Calculated properties

gaseous ZrCl(OH)2, name: chlorodihydroxozirconium; binary-encounter-Bethe (BEB) theory on G0W0 levels//ωB97X-D3(BJ) (remark: not checked against measurements); total electron-impact ionization cross section at 50 eV 11.9 Å²; total electron-impact ionization cross section at 70 eV 12.6 Å²; total electron-impact ionization cross section at 100 eV 12.3 Å²; total electron-impact ionization cross section at 200 eV 9.93 Å²; total electron-impact ionization cross section at 500 eV 5.91 Å²; total electron-impact ionization cross section at 1000 eV 3.60 Å²
pristine hexagonal La2O3(0001), Mo atom (bonded to 6 C) of intact adsorbed Mo(CO)6, surface concentration Γ = 0.83 nm⁻²; r²SCAN+rVV10 (remark: a bond of the surface opens); shortest bond length Mo-C 1.98 Å; longest bond length Mo-C 2.26 Å; height above the adsorbate-free surface's top heavy atom 3.0 Å
β-Si3N4(0001) (6.0 NH2/nm², 6.0 NH/nm²), N atom (in C2H7NSi; bonded to 2 C and Si) of the adsorbed product of the step N-SiH(NMe2)2* + H → N-SiH(NMe2)* + HNMe2 (earlier: SiH(NMe2)3 binds at N-H and loses NMe2 as HNMe2), surface concentration Γ = 0.67 nm⁻²; r²SCAN ΔSCF on r²SCAN+rVV10 geometries (remark: its lab check passed, but had no case like this; the product may have lower forms); core-level N 1s binding energy (from the vacuum level of the adsorbate-free surface, calibrated to one measured line) 402.75 eV; core-level N 1s binding-energy shift (relative to the substrate's own line) 2.33 eV; initial-state part of the N 1s shift (relative to the substrate's own line) 1.77 eV; final-state (screening) part of the N 1s shift (relative to the substrate's own line) 0.56 eV
Hf/N-terminated HfN(100) with adsorbed cyclo-C(CH3)CH2CH2CH2CH; detailed balance with unit sticking on rev-vdW-DF2 (remark: this method missed its lab check on binding energies); log10 of the desorption rate constant in s⁻¹ (200 °C) 6.9; log10 of the desorption rate constant in s⁻¹ (300 °C) 8.9; log10 of the desorption rate constant in s⁻¹ (400 °C) 10.2
solid Hf2(C6H15NSi)2(NMe2)4 (C6H15NSi has SMILES CC(C)(C)[Si](C)(C)[N-2]), molecular crystal, space group P21/c, 2 formula units per primitive cell; r²SCAN+rVV10//rev-vdW-DF2 (remark: the same calculation in rev-vdW-DF2 missed its lab check on differences between like compounds; melting and decomposition are ignored); log10 of the vapor pressure in Pa (25 °C) -7.6; log10 of the vapor pressure in Pa (125 °C) -0.6; log10 of the vapor pressure in Pa (175 °C) 1.7; log10 of the vapor pressure in Pa (225 °C) 3.5; sublimation temperature at a vapor pressure of 1 Torr 459 K
In at the coincidence interface of Ru(0001) with Al-terminated α-Al2O3(0001), ground-state solute site, one solute per 0.76 nm² of interface, lattice-matched at 3:1 surface cells with a 30° twist, Al2O3 strained by -1.6% and -1.6%; r²SCAN (remark: an idealized interface, with no sites tried inside the Al2O3; a lower structure may exist; a lower, rearranged form isn't counted); shortest In-Ru distance from the solute 2.70 Å; Bader charge of the In solute 0.66 e; Voronoi volume of the In solute 14.6 Å³
gaseous TeF6, name: tellurium hexafluoride; G0W0@ωB97X-D3(BJ)//ωB97X-D3(BJ) (remark: not checked against measurements); binding energy of occupied level 8 (counted from the highest, with levels of like energy grouped) 40.3 eV
gas-phase reaction Ir(C5Me5)(chd) → Ir(C5Me5) + chd, chd: 1,3-cyclohexadiene; a collision-limit estimate on r²SCAN-D4//PBE0-D3(BJ) (remark: not checked against measurements); log10 of an upper bound on the high-pressure rate constant in s⁻¹ (200 °C) -27.2; log10 of an upper bound on the high-pressure rate constant in s⁻¹ (300 °C) -18.7; log10 of an upper bound on the high-pressure rate constant in s⁻¹ (400 °C) -12.8